Simulation summary

1. V_O near the a-HfO<sub>2</sub>/1L-WSe<sub>2</sub> interface, 2.5 Å into the amorphous HfO2 from interface 1, at a site bonded to 3 Hf: HISS (remark: one site in one model; shallow levels aren't counted; the defect moves or rebonds away from this site; a lower structure may be missing) most stable charge state from VBM to CBM of ML WSe<sub>2</sub> 2 e